First-principles data

With LAK on r2SCAN geometries, we obtain for an O atom (bonded to 2 In and 1 Zn; 2.93 Å from the defect) at an O vacancy holding one H (charge +1; as H on metal; the missing O was bonded to 2 In, 1 Ga and 1 Zn; nearest metals Zn at 2.0 Å, In at 2.2 Å, In at 2.3 Å, Ga at 2.5 Å and In at 3.3 Å) in amorphous indium gallium zinc oxide with an atomic ratio of In:Ga:Zn = 1:2:1 (remark: such values missed their lab check; a learned potential made the glass) a ¹⁷O quadrupole coupling constant (C_Q) of 4.34 MHz.
Calculations on the reaction Ru(dmbd)(CO)3* → Ru(CH3C(CH2)C(CH2)CH2)(CO)3* + H* on Ru(10-15) (dmbd: 2,3-dimethylbutadiene) with r2SCAN+rVV10//rev-vdW-DF2 (remark: the same calculation in rev-vdW-DF2 missed its lab check; it probably has a faster way to split) yield a forward activation barrier from the adsorbed reactant of 0.39 eV and an Ea,app (from the gas-phase reactant) of -5.20 eV.
With DD-PBE0 on HSE06 geometries, we obtain for C on N's site next to Zr on Al's site in wurtzite AlN [P63mc] (charge +1, spin 1/2, about C3v symmetry) a combined contribution of all aluminum atoms to the net spin magnetisation of 0.03 electrons, a combined contribution of all carbon atoms to the net spin magnetisation of 0.65 electrons, a combined contribution of all nitrogen atoms to the net spin magnetisation of 0.18 electrons and a combined contribution of all zirconium atoms to the net spin magnetisation of 0.14 electrons.
With LAK on r2SCAN geometries, we obtain for the 90 O atoms in amorphous Ga-Zn-O with Ga:Zn = 1:1 (quenched structure 8, no defects) (remark: such values missed their lab check; a learned potential made the glass) an average magnitude of the ¹⁷O quadrupole coupling constant C_Q over all O atoms of 3.93 MHz, a mean oxygen-17 quadrupolar coupling magnitude C_Q for the 53 atoms with 3 metal nearest neighbours of 4.64 MHz and a mean oxygen-17 quadrupolar coupling magnitude C_Q for the 35 atoms with 4 metal nearest neighbours of 2.78 MHz.
With r2SCAN+rVV10, we obtain for a C atom (in C6H14N; bonded to 3 H and C; one of 4 alike) of the adsorbed product of the step SiH3(NiPr2) → SiH3* + NiPr2* on Mo(110) slab with a p(2×1) array of O adatoms in threefold-coordinated hollows (½ monolayer) (adsorption density 0.89 nm⁻²) (remark: the product may have lower forms) a shortest C–H bond length of 1.08 Å, a C-H bond length (max) of 1.09 Å, an interatomic distance between bonded C atoms of 1.53 Å and a height above the topmost non-hydrogen atom of the adsorbate-free surface of 2.4 Å.
With r2SCAN+rVV10, we obtain for the ligand transfer F* + SiCl(CH3)3 → Cl* + SiF(CH3)3, which hands Cl to a top Li atom (originally bonded to 5 F) on LiF(100) (1.18 nm² cell) a Cl-Li separation at the saddle point (bond formed in the reaction) of 2.32 Å, a Si-F separation at the saddle point (bond formed in the reaction) of 1.90 Å, an interatomic Si-Cl distance in the activated complex (bond cleaved by the reaction) of 2.35 Å, an interatomic F-Li distance in the activated complex (bond cleaved by the reaction) of 2.38 Å and a ν_imag of the transition state (lower bound) of 98 cm-1.
With r²SCAN, we obtain for the recoil ejection of Zr from the surface of bare ZrN(100) (kick along the outward normal to the Zr atom, which has 5 Zr-N bonds to the surface and lies 0.14 Å below the highest atom, 0.84 nm² cell at 0 K) a mean d_Zr-N to the surface prior to the kick of 2.27 Å, a pre-kick Bader charge of the kicked Zr of 1.96 e and a mean Bader charge on the bonded N neighbors before the kick of -1.92 e.
Calculations on the etch step (*N)Si(OH)3 + H2O(g) → *NH + Si(OH)4(g) (H2O breaking the last Si-N back bond, with a neighbouring group of the surface as the proton's relay; once the site has reacted with 2 H2O) on (0001) surface of β-Si₃N₄ terminated by NH₂ (6.0 nm⁻²) and NH (6.0 nm⁻²) (1.50 nm² supercell) with HSE06-D3(BJ)//r2SCAN+rVV10 yield a calculated energy gap Eg of the thin slab with its surface states prior to the reaction of 4.47 eV, a highest occupied orbital energy of the initial slab on the absolute vacuum scale of -5.23 eV, a slab LUMO energy vs. vacuum before the reaction step of -0.76 eV, a calculated band gap Eg of the thin slab after reaction (surface states included, any gas-phase product removed) of 4.17 eV, a vacuum-referenced energy of the slab's highest occupied state after reaction and desorption of any volatile product of -4.89 eV and a position of the slab's lowest empty electronic level after the step and loss of any gaseous product (vacuum level set to zero) of -0.72 eV.
Calculations on Ta impurity in Nb₄N₃ [I4/mmm] (chemical potentials bounded by the elemental phases or spontaneous vacancy formation, competing compounds not considered) with PBEsol on r2SCAN geometries (remark: not checked against measurements) yield an activation energy for interstitial diffusion at equilibrium under Nb-rich conditions, referenced to the most stable site of 8.59 eV and an activation energy for interstitial diffusion at equilibrium under N-rich conditions, referenced to the most stable site of 10.62 eV.
Calculations on a magnesium-for-silicon substitution neighboring a magnesium-for-silicon substitution in 4H-SiC (4H polytype, charge -1, spin 3/2, on the hexagonal site of Si and the quasi-cubic site of Si, about C1 symmetry, nucleus: Mg with 4 C at 2.05 to 2.17 Å, part of the defect, 2.07 Å from the atom with the most spin) with HSE06 (remark: the sign means little, as η is near 1) yield a ²⁵Mg NQCC of 13.3 MHz and an asymmetry parameter η of 0.95.
With PBEsol on HSE06 geometries, we obtain for an yttrium-for-hafnium substitution neighboring a fluorine-for-oxygen substitution in ferroelectric orthorhombic HfO₂ (charge +1, spin 1/2, on the O site with 3 Hf at a mean 2.10 Å, about C1 symmetry, nucleus: Hf with 7 O at 2.04 to 2.22 Å, 2.17 Å from the atom with the most spin) (remark: the electron may be partly the host's own) a ∫(ρ↑ − ρ↓) dV over the atom's Voronoi cell of -0.011 electrons.
With rev-vdW-DF2//r2SCAN+rVV10, we obtain for the reaction O-WCl4* + H2O + H2O → O-WCl3(OH)* + HCl + H2O (co-reactant's ligand exchange; following O-H* + WCl5 → O-WCl4* + HCl; the grafted W is bonded to one O and one OH of the surface) on α-cristobalite SiO₂(101) with 4.9 Q3 silanols (single Si-OH) per nm² (surface cell area 1.63 nm²) (remark: not checked against measurements) a coadsorption energy of the two molecules prior to reaction (negative when bound) of -1.96 eV, an energy of the separated products relative to the separated reactants of 0.12 eV, a best-site reaction energy including product desorption, from separated reactants to separated products (best of the sites found) of -0.09 eV, a pre-desorption reaction energy, from separated reactants to adsorbed products of -0.70 eV and a total desorption energy of the two gaseous products of 0.81 eV.
With optB88-vdW//rev-vdW-DF2, we obtain for F loss from MoF₆* to give MoF₅* and F* on the Si-terminated (112) facet of tetragonal-phase MoSi₂ already covered by 7.3 F adatoms per nm² (1.24 nm² surface supercell) (remark: the same calculation in rev-vdW-DF2 missed its lab check on clean surfaces' barriers; the surface itself rearranges; the layer rearranges into a higher form than its reference, and a lower one may exist; may include a further rebuilding of the surface; the saddle is mainly another motion than the bond's breaking) a forward activation barrier from the adsorbed reactant of 0.40 eV.
Calculations on β-Ga2O3 (C2/m) with Ta on 8.33% of the Ga sites (3.2×10²¹ cm⁻³) (periodic array of neutral dopants, site beside 6 O, at the undoped r2SCAN lattice, site symmetry m, no spin-orbit coupling) with LAK on r2SCAN geometries (remark: the same calculation in HSE06 missed its lab check; dopant states pin the Fermi level, so the carrier count is an estimate) yield a m*_opt along a (rigid-band model of the undoped host at the same electron density) of 0.531 m_0, a b-axis optical mass m*_opt (undoped host, rigid bands, same electron concentration) of 0.505 m_0 and an optical effective mass perpendicular to the ab plane of the undoped host in the rigid-band approximation at the same electron concentration of 0.506 m_0.
Calculations on a phosphorus vacancy neighboring a selenium-for-phosphorus substitution in ZB InP (charge +1, spin 1/2, about C1 symmetry, nucleus: In with 2 P at 2.62 to 2.70 Å, 1 Se at 3.10 Å and 2 In at 3.14 to 3.29 Å, 3.14 Å from the atom with the most spin) with PBEsol on HSE06 geometries (remark: this charge is never the stable one; the isotropic part lacks core polarization) yield an isotropic part of the ¹¹⁵In hyperfine interaction of -183 MHz and a ¹¹⁵In anisotropic HF coupling A_aniso (A∥ = A_iso + 2A_aniso) of 51.0 MHz.
Calculations on an antiparallel bilayer of GaSe-type AlS in AbbA AccA stacking (sites lettered from the bottom, anions in capitals) with HSE06-D3(BJ) on r2SCAN+rVV10 geometries (remark: not checked against measurements; sensitive to the layer spacing, which this method didn't relax) yield a ΔE relative to AbbA BaaB stacking of 77.52 meV per unit cell.
Calculations on the reaction Si-O + HCl → Si-Cl + H-O of one molecule with one Si-O bond in amorphous SiOₓ with x = 1.75 (modelled as Si40O70) (at one 1.62 Å bond picked as typical, with the attacked Si bonded to 4 O, and the leaving O to 2 Si at an angle of 127° to the bond) with transition-state theory on r2SCAN+rVV10 (remark: not checked against measurements; the glass is a bond-switching model; rough, as the saddle's unstable mode wasn't resolved; no tunnelling or back reaction) yield a common logarithm of the preexponential factor A in s⁻¹ (T = 25 °C, zero-point contribution included) of 10.8, a log10 rate coefficient (s⁻¹, molecule already at the bond, 400 °C) of -2.8, a log10 of the number of reactions per bond per second at 400 °C when equilibrated with the gas at 1 bar of -7.7, a common logarithm of the preexponential factor A in s⁻¹ (T = 400 °C, zero-point contribution included) of 11.0, a log10 rate coefficient (s⁻¹, molecule already at the bond, 900 °C) of 3.1 and a log10 of the number of reactions per bond per second at 900 °C when equilibrated with the gas at 1 bar of -2.2.
Calculations on a freestanding (101)-oriented tetragonal HfO₂ (P42/nmc) thin film with a thickness of 6 cation layers (Miller indices referred to a 3.6 × 3.6 × 5.2 Å cell, clean surfaces, 2 In substituting for Hf and 1 O vacancy per 45 Å² cell, dopants in the central layers) with one-shot HSE06 on r2SCAN+rVV10 orbitals and geometries (remark: not checked against measurements; the doped film is only metastable; includes a rearrangement of a face) yield an E_sol per In (bixbyite In₂O₃ → monoclinic HfO₂) of 0.465 eV per In.
With r²SCAN, we obtain for the 12 O atoms (those within 4 Å of the defect) at an O vacancy (charge 0; the missing O was bonded to 2 In, 1 Ga and 1 Zn; nearest metals In at 1.9 Å, Ga at 2.2 Å, Zn at 2.4 Å, In at 2.8 Å and Ga at 3.5 Å) in amorphous indium gallium zinc oxide with an atomic ratio of In:Ga:Zn = 2:3:1 (remark: not checked against measurements; a learned potential made the glass) a mean initial-state ΔEB(O 1s) relative to the same atoms with no defect of 0.16 eV.
With HSE06 on r2SCAN geometries, we obtain for a Ga atom (neighbours O at 1.88, 1.91, 1.98 and 1.99 Å; H at 1.69 Å; nearest metal Ga at 2.89 Å; 1.69 Å from the defect) at an O vacancy with one H 4.3 Å away (charge -1; as H on metal; the missing O was bonded to 1 In and 2 Ga; the metals nearest to the vacant site are Ga at 1.6 Å, Ga at 1.7 Å, In at 1.8 Å, Ga at 2.7 Å and Ga at 4.2 Å) in amorphous In-Ga oxide (In:Ga = 1:1) (remark: such values missed their lab check; a learned potential made the glass; metals trap two of the electrons, and in HSE06 such forms are almost never as stable as charge +1) a ⁷¹Ga quadrupolar coupling constant C_Q of 20.2 MHz and an electric field gradient asymmetry parameter of 0.82.
With B3LYP-D4/C-PCM with no outer waters, we obtain for [LaBr(H₂O)₇]2+ (solvent: water) (square-antiprismatic geometry, singlet state) a highest harmonic vibrational frequency of 3839 cm-1.
With HSE06 on r2SCAN geometries, we obtain for an In atom (bonded to 6 O; 2.52 Å from the defect) at interstitial H (charge -1; as a hydroxyl; nearest metals Zn at 2.4 Å, Zn at 2.4 Å, Zn at 2.5 Å, In at 2.5 Å and In at 3.1 Å) in amorphous In-Zn-O with In:Zn = 5:1 (remark: such values missed their lab check, which had only other elements; a learned potential made the glass; metals trap two of the electrons, and in HSE06 such forms are almost never as stable as charge +1; includes a lasting rearrangement of the glass) an indium-115 quadrupolar coupling C_Q of -159 MHz.
With r²SCAN, we obtain for a phosphorus-for-silicon substitution neighboring a phosphorus-for-silicon substitution in zircon-type HfSiO₄ (charge 0, C1 symmetry, local vibrational mode: the only one) (remark: its lab check passed, but had no case like this; the structure may be metastable in r2SCAN; may lie within the host's longitudinal optical band) a harmonic wavenumber shift Δν for ¹⁸O-for-¹⁶O substitution at one oxygen atom 1.53 Å from the defect's phosphorus of -8.9 cm-1.
With optB88-vdW//rev-vdW-DF2, we obtain for the reaction Ti(CH3)2Cp2(g) + 31/3 SiH2Cl2(g) → TiSi2(s) + 25/3 SiCl2(g) + 6 C2H4(g) + 13/3 H2(g) + 4 HCl(g) (remark: this method missed its lab check, putting depositions too far uphill) a ΔE_elec of reaction of 15.83 eV, a reaction free energy at 200 °C with each gas at 1 bar of 7.47 eV, a reaction free energy at 300 °C with each gas at 1 bar of 5.80 eV and a reaction free energy at 400 °C with each gas at 1 bar of 4.15 eV.
With r2SCAN-D4/SMD//B3LYP-D4 with no outer waters, we obtain for the aqueous conversion of [Cd(C2H8N2)(OH)(H2O)2]⁺ (distorted trigonal bipyramidal, singlet, ligand bound by 2 amine N) to [Cd(C2H8N2)(OH)(H2O)]⁺ (tetrahedral, singlet, ligand bound by 2 amine N) (balanced by liquid water; ligand, in any protonation state: ethylenediamine) (remark: not checked against measurements) a Gibbs energy change under standard-state conditions at 25 °C of -0.2 kJ mol⁻¹.
Calculations on an ordered monolayer of the alkyne C8H6 (R-C≡CH → RCC* + ½ H2, R = phenyl) on bare (100) surface of TiN with optB88-vdW on rev-vdW-DF2 geometries (remark: not checked against measurements; a small difference, which magnifies errors) yield a reaction energy ΔEr per molecule inserted into the monolayer (from 3.20 to 3.74 molecules/nm², negative if downhill) of -0.9 eV and a reaction energy ΔEr per molecule inserted into the monolayer (from 3.74 to 4.48 molecules/nm², negative if downhill) of -0.9 eV.
Calculations on V_O near the interface of orthorhombic HfO₂ with its (100) face on amorphous Al₂O₃ (interface 2, depth 0.1 Å into a-Al₂O₃, CN(Al) = 2, CN(Hf) = 2) with HSE06 (remark: one site in one model; a metastable level; this method missed its lab check; includes rebonding) yield a vertical charge transition level (+1 → 0, at the charge-+1 geometry) above the valence band edge of orthorhombic HfO₂ of 5.61 eV, a lattice relaxation energy following the vertical +1 → 0 transition of 1.52 eV, a vertical charge transition level (0 → +1, at the charge-0 geometry) above the valence band edge of orthorhombic HfO₂ of 2.28 eV, a lattice relaxation energy following the vertical 0 → +1 transition of 1.80 eV and a ΔQ between the relaxed geometries of charge states +1 and 0 of 5.8 amu^½ Å.
Calculations on a C atom (in C16H41N4Ta; bonded to N and 3 C) of reacted Ta(NtBu)(NEt2)3 (turned into C16H41N4Ta (with H2 from the slab, on O)) on a-Al₂O₃ with OH coverage of 7.2 nm⁻² (adsorption density 0.45 nm⁻²) with HSE06 ΔSCF on r2SCAN+rVV10 geometries (remark: its lab check passed, but had no case like this; one small patch, and a learned potential made the glass; the surface is metastable, as it has a lower form; other products may be lower) yield a C 1s core ionization energy (relative to the vacuum level of the surface with no adsorbate, calibrated using one experimental peak) of 290.87 eV.
Calculations on Agᵢ migration in anatase TiO₂ (path: the lowest for long-range travel, charge +1) with r²SCAN (remark: not checked against measurements) yield a migration energy barrier of 0.83 eV, an activation volume for migration (positive when the barrier increases with pressure) of 5.3 Å3, a dE_m/dε for in-plane biaxial strain, (001) plane (ε > 0 in tension) of 35 meV/%, a (∂Em/∂ε)_min over orientations, uniaxial stress along [100], tension positive of -105 meV/% and a largest (most positive) strain coefficient of the migration energy among orientations, under uniaxial tension along [100] of 133 meV/%.
With DD-r2SCAN, we obtain for Mg on C's site in C [Fd-3m] (net spin 3 μB at charge +1 and 2 μB at charge 0) (remark: such values missed their lab check) a Franck–Condon shift dFC in charge state +1, from the geometry of charge state 0 of 0.16 eV, a Huang–Rhys factor for lattice relaxation after the charge-state change 0 → +1, evaluated in charge state +1 of 2.2, an effective phonon energy at charge +1, +1/0 configuration coordinate of 76 meV, a Franck–Condon shift dFC in charge state 0, from the geometry of charge state +1 of 0.18 eV, a Huang–Rhys factor for lattice relaxation after the charge-state change +1 → 0, evaluated in charge state 0 of 2.2 and an effective phonon energy at charge 0, +1/0 configuration coordinate of 81 meV.
With r²SCAN, we obtain for a Zn atom (neighbours O at 1.90, 1.93, 1.95 and 1.98 Å; nearest metal Zn at 2.87 Å) in amorphous indium gallium zinc oxide with an atomic ratio of In:Ga:Zn = 2:1:3 (quenched structure 7, no defects) (remark: not checked against measurements; a learned potential made the glass) an initial-state Zn 1s binding energy relative to the average for zinc in the defect-free film of 0.02 eV.
Calculations on an extra Ni atom in amorphous Al3O3N (charge 0, mean over cells) with r2SCAN+rVV10 on r2SCAN geometries (remark: not checked against measurements; a learned potential made the glass; a lower path may be missing) yield an energy barrier to migrate 10 Å from the most stable site of 2.24 eV.